Calculated properties

Q: What does transition-state theory on r2SCAN+rVV10 give for HfCl4 adsorbed on a full inhibitor layer of 3-hexyne (bound by hexyne → C6H9* + ½ H2; 3.4 per nm²) on clean W(110) surface (at a gas pressure of 10 Pa, in a 1.48 nm² simulation cell) (remark: not checked against measurements; with estimated vibrations)?
A: The log10(equilibrium coverage) of the molecularly adsorbed species at 250 °C, as a fraction of sites and with reactions neglected is -8.8.

Task: estimate the transition-state theory on optB88-vdW//r2SCAN+rVV10 result for tricarbonyl(trimethylenemethane)ruthenium adsorbed on a full inhibitor layer of acetylacetone (enol) (bound by Hacac + NH2* → C5H7O2* + NH3; 3.4 per nm²), less one molecule per cell, on amorphous Si₃N₄ with surface densities of 4.3 NH₂ and 4.3 NH per nm² (at a gas pressure of 10 Pa, in a 1.16 nm² simulation cell) (remark: not checked against measurements; one patch of a glass that a learned potential made; the slab has a lower form; with estimated vibrations).
Answer: log10(equilibrium coverage) of the molecularly adsorbed species at 250 °C, as a fraction of sites and with reactions neglected -5.8

Task: estimate the transition-state theory on r2SCAN+rVV10 result for MoOF4 adsorbed on a full inhibitor layer of butanethiol (bound by BuSH → C4H9S* + ½ H2; 5.6 per nm²), less one molecule per cell, on bare TiN(100) surface (at a gas pressure of 10 Pa, in a 1.78 nm² simulation cell) (remark: not checked against measurements; it binds more strongly between the inhibitors; the adsorbed precursor is ionized, so this holds only at about one per cell; the reference layer relaxed to a lower form; with estimated vibrations).
Answer: log10(equilibrium coverage) of the molecularly adsorbed species at 400 °C, as a fraction of sites and with reactions neglected -6.1

Q: What does transition-state theory on ωB97M-V//r2SCAN+rVV10 give for trimethylaluminium adsorbed on a full inhibitor layer of acetic acid (bound by AcOH + OH* → C2H3O2* + H2O; 3.4 per nm²) on amorphous SiO₂ with 4.1×10¹⁴ OH/cm² (at a gas pressure of 10 Pa, in a 1.45 nm² simulation cell) (remark: not checked against measurements; one patch of a glass that a learned potential made; the slab has a lower form; with estimated vibrations)?
A: The log10(equilibrium coverage) of the molecularly adsorbed species at 250 °C, as a fraction of sites and with reactions neglected is -2.9.